Calculated properties

reduced-density amorphous InGaZnO$_{4}$ (ρ = 5.53 g cm⁻³), In atom (neighbours O at 2.05, 2.09, 2.10, 2.16 and 2.20 Å; nearest metal Ga at 3.00 Å; 4.78 Å from the defect) at an O vacancy holding one H (charge 0; as H on metal; the missing O was bonded to 3 In and 1 Zn; nearest metals In at 1.8 Å, Zn at 2.2 Å, In at 2.5 Å, In at 2.7 Å and In at 2.8 Å)
functional: r2SCAN
remark: a learned potential made the glass; it may ionize in a larger cell; this form is never the stable one in HSE06
s-orbital spin population in the atom's PAW sphere: 0.002 electrons
on-site p spin magnetisation within the PAW radius: 0.000 electrons
atomic d spin population ρ$_{d}$ within the PAW radius: 0.000 electrons